At the r²SCAN+rVV10 level, C10H16O4S2 (space group P-1) shows a mean Bader charge on carbon atoms of 0.37 e, a mean Bader charge on hydrogen atoms of 0.06 e, a mean Bader charge on oxygen atoms of -1.19 e and a mean Bader charge on sulfur atoms of 0.03 e.
At the r²SCAN+U level, CaNi2O3(O2) (space group Pmmn) shows an absolute value of the nuclear quadrupole coupling constant of nickel of 3.78 MHz and a highest pure quadrupole resonance frequency of nickel of 1.90 MHz.
According to r²SCAN, ordered Mg1.5Zn0.5In (space group Ibam) has a σ_abs/V for a small spherical nanoparticle in water at λ = 400–700 nm of 6.8 μm²/μm³ and a σ_abs/V for a small spherical nanoparticle in water at λ = 700–1350 nm of 3.3 μm²/μm³.
According to r²SCAN+rVV10, TaWS4 (space group Amm2) has a reflectance at a wavelength of 450 nm of 33 %, a reflectance at a wavelength of 550 nm of 30 %, a reflectance at a wavelength of 633 nm of 26 % and a reflectance at a wavelength of 650 nm of 25 %.